Compound, Symmetry, System, Method, Remark, Result
In2Ga6P7As, Cm, "neutral gallium-on-phosphorus antisite defect (site 2 of 5), 32-site supercell, all Δμ = 0 relative to the elemental phases", PET-OMAD-S (machine-learned potential), -, formation energy E_f 2.04 eV
Ca3Pt2Ga9, C2/m, "neutral vacant gallium site (5-fold site), 28-site supercell, all Δμ = 0 relative to the elemental phases", hybrid DFT (HSE06), doubtful: it includes the strain energy of another functional's geometry, formation energy E_f 1.27 eV
Pd4AgSn, -, "thin (100)-oriented layer, thickness ≈ 8 Å, indices referred to the ordered cell", DFT-PBEsol, -, electron work function 4.57 eV
Nb3MoN4, P-6m2, "neutral vacant nitrogen site (next to 6 Nb), cell size N_atoms = 32", DFT (r2SCAN), -, mean outward displacement of first-shell atoms from the defect site -0.018 Å; displacement d_max of the most displaced host atom 0.042 Å